Compound & System & Method & Remark & Binding energy of occupied level 31 (counted from the highest, with levels of like energy grouped) [eV] & Binding energy of occupied level 32 (counted from the highest, with levels of like energy grouped) [eV] & Binding energy of occupied level 33 (counted from the highest, with levels of like energy grouped) [eV] & Binding energy of occupied level 34 (counted from the highest, with levels of like energy grouped) [eV] & Binding energy of occupied level 35 (counted from the highest, with levels of like energy grouped) [eV] & Binding energy of occupied level 36 (counted from the highest, with levels of like energy grouped) [eV] \\
\hline
gaseous MoCl4(thf)2 & name: tetrachlorobis(tetrahydrofuran)molybdenum & G0W0@ωB97X-D3(BJ)//ωB97X-D3(BJ) & not checked against measurements & 18.3 & 20.6 & 20.7 & 23.1 & 23.1 & 23.6 \\
gaseous Fe(acac)3 & name: tris(acetylacetonato)iron & G0W0@ωB97X-D3(BJ)//ωB97X-D3(BJ) & not checked against measurements & 15.4 & 15.9 & 15.9 & 16.0 & 16.2 & 16.7 \\
gaseous NiH(acac) & name: (acetylacetonato)hydridonickel & G0W0@ωB97X-D3(BJ)//ωB97X-D3(BJ) & not checked against measurements & 16.8 & 17.1 & 18.1 & 19.6 & 22.9 & 24.2 \\